The reaction [C6H5N]H* + InCp → [C6H5N]In* + CpH (InCp = (cyclopentadienyl)indium) at a full inhibitor layer of aniline (bound by aniline + OH* → C6H6N* + H2O; 4.5 per nm²), less one molecule per cell, on amorphous Al₂O₃ with 7.2 OH per 100 Å² of surface (1.11 nm² cell, gas at 10 Pa) was studied in transition-state theory on ωB97M-V//r2SCAN+rVV10 (remark: not checked against measurements; one patch of a glass that a learned potential made; the slab has a lower form; with estimated vibrations), where its lg(r_net / s⁻¹) per site, competing pathways excluded, T = 150 °C equals -11.7, its lg(r_net / s⁻¹) per site, competing pathways excluded, T = 250 °C equals -9.4 and its lg(r_net / s⁻¹) per site, competing pathways excluded, T = 350 °C equals -7.9.
The reaction O-H* + AlH3(NMe3) → O-AlH2(NMe3)* + H2 (AlH3(NMe3) = trihydrido(trimethylamine)aluminium) at a full inhibitor layer of (dimethylamino)trimethylsilane (bound by SiMe3(NMe2) + H* → SiC3H9* + C2H7N; 2.8 per nm²), less one molecule per cell, on amorphous SiO₂ with 4.1 OH per 100 Å² of surface (1.45 nm² cell, gas at 10 Pa) was studied in transition-state theory on rev-vdW-DF2//r2SCAN+rVV10 (remark: not checked against measurements; one patch of a glass that a learned potential made; the slab has a lower form; with estimated vibrations), where its lg(r_net / s⁻¹) per site, competing pathways excluded, T = 150 °C equals -4.2, its lg(r_net / s⁻¹) per site, competing pathways excluded, T = 250 °C equals -3.6 and its lg(r_net / s⁻¹) per site, competing pathways excluded, T = 350 °C equals -3.1.
The reaction Ru(PhEt)(Et-chd·H)* + H2 → RuH(PhEt)* + Et-chd·H2 on amorphous HfO₂ with 6.7 OH sites per square nanometer on which Ru(PhEt)(Et-chd) has chemisorbed by Ru-O bond formation and H transfer from surface O-H to the Et-chd ligand (1.19 nm² cell, gas at 10 Pa) was studied in transition-state theory on ωB97M-V//r2SCAN+rVV10 (remark: not checked against measurements; a lower path may exist; one patch of a glass that a learned potential made; the precursor's own reaction is doubtful; the saddle may be that of another motion), where its lg(r_net / s⁻¹) per site, competing pathways excluded, T = 150 °C equals -11.2, its lg(r_net / s⁻¹) per site, competing pathways excluded, T = 250 °C equals -8.4, its lg(r_net / s⁻¹) per site, competing pathways excluded, T = 350 °C equals -6.4 and its lg(r_net / s⁻¹) per site, competing pathways excluded, T = 450 °C equals -5.0.
The reaction TiBr4 → TiBr3* + Br* on clean TiN(100) (1.16 nm² cell, gas at 10 Pa) was studied in transition-state theory on rev-vdW-DF2//r2SCAN+rVV10 (remark: this method missed its lab check on sticking probabilities; its electronic state is in doubt; the product can fall back, so it assumes a further step that takes 1 s), where its lg(r_net / s⁻¹) per site, competing pathways excluded, T = 150 °C equals -9.7, its lg(r_net / s⁻¹) per site, competing pathways excluded, T = 250 °C equals -7.6, its lg(r_net / s⁻¹) per site, competing pathways excluded, T = 350 °C equals -6.2 and its lg(r_net / s⁻¹) per site, competing pathways excluded, T = 450 °C equals -5.2.